## HfTi2SiO8 [Cmm2], V substituting for Ti (site 2 of 2), 1 in 4
r2SCAN results
computed widest gap near the Fermi level: 0.680 eV
computed gap between filled and empty levels: 0.680 eV

## SrZnSbF [P4/nmm], neutral vacancy on the Sr sublattice, 32-atom supercell
HSE06 results
remark: doubtful: the run may have ended in a false, metastable or unconverged electronic or spin state
computed widest gap near the Fermi level: 0.338 eV
computed gap between filled and empty levels: 0.000 eV

## MgInGaO₄ [Imma], Ge incorporated on the In sublattice, 1 out of 4
PBEsol results
computed widest gap near the Fermi level: 1.719 eV
computed gap between filled and empty levels: 0.000 eV

## Mg₂HgS₃ [Fdd2], Cd incorporated on the Hg sublattice, doped with 25% cadmium
B1WC results
computed widest gap near the Fermi level: 2.842 eV
computed gap between filled and empty levels: 2.842 eV

## InAlTe₃ [Cc], Ge incorporated on the Al sublattice, 1 out of 6
r2SCAN+D3(BJ)-ATM results
remark: doubtful
computed widest gap near the Fermi level: 0.417 eV

## tetragonal magnesium cobalt hydride
r2SCAN results
computed widest gap near the Fermi level: 0.362 eV
computed gap between filled and empty levels: 0.362 eV
measured: band gap 2.0 eV (empty Mg p-states to valence band edge, X-ray absorption and emission)

## Li4CuBr5 [R3m]
HSE03 results
computed widest gap near the Fermi level: 3.101 eV
computed gap between filled and empty levels: 3.101 eV

## Na₂CdBr₄ [Cmmm], neutral vacancy on the Na sublattice, 28-atom supercell
r2SCAN results
computed widest gap near the Fermi level: 3.780 eV
computed gap between filled and empty levels: 0.000 eV

## FeAlF₆ [P-31c]
DD-RSH-CAM results
computed widest gap near the Fermi level: 11.23 eV
computed gap between filled and empty levels: 11.23 eV
largest spin moment on one atom: 4.516 μB

## Bi₂WO₆ (bismuth tungstate) [P4₂/mnm], F incorporated on the O sublattice (2-fold site), 1 out of 24
HSE06 results
computed widest gap near the Fermi level: 2.559 eV
computed gap between filled and empty levels: 0.000 eV

## Ga₅Al₃As₆Sb₂ [Pm], Te incorporated on the Sb sublattice (next to 1 Al and 3 Ga), 1 out of 4
PBEsol results
computed widest gap near the Fermi level: 0.492 eV
computed gap between filled and empty levels: 0.000 eV

## In₄P₃As [Pmm2], neutral vacancy on the In sublattice (next to 4 P), 32-atom supercell
HSE06 results
remark: doubtful: the moment doesn't fit the electron count, so bands are partly filled on this k-mesh
computed widest gap near the Fermi level: 0.278 eV
computed gap between filled and empty levels: 0.000 eV
net spin moment of the cell: 1.5 μB
largest spin moment on one atom: 0.317 μB